Simulation summary

Formula & Case & Method & Remark & d(Si_attacked–Si_leaving) [Å] & Si···Cl separation of the attacked centre and the guest molecule's Cl [Å] & Distance between the Cl of the molecule and the transferred H [Å] & Leaving Si–transferred H separation [Å] \\
\hline
non-crystalline SiC hydrogenated to 42 at.% H (cell formula Si₄₀C₄₄H₆₀) & reaction Si-Si + HCl → Si-Cl + H-Si of one molecule with one Si-Si bond, at one 2.4 Å bond picked for a low transition state, with the attacked Si bonded to 3 C and 1 Si, and the leaving Si to 3 C and 1 Si at angles of 96°, 101° and 118° to the bond, with the molecule beside it, before it reacts & r²SCAN+rVV10 & the glass is a bond-switching model & 2.40 & 4.32 & 1.31 & 4.57 \\